rev-vdW-DF2 predicts that atomic hydrogen adsorbed on rhodium (111) with fluorine preadsorbed at 11.9 atoms/nm² (A = 1.01 nm²) has a shortest H–Rh bond length between adsorbate and surface of 1.77 Å.